Task: estimate the WC result for ordered Sn0.375Si0.625 in P-43m, No. 215 (-1.2% strain applied along the [111] axis).
Answer: calculated direct band gap 0.431 eV